| Crystal | Space group | Functional | Theoretical energy band gap [eV] |
|---|---|---|---|
| tetragonal CoRh2Sn | #139 | HSE06 | 0.0 |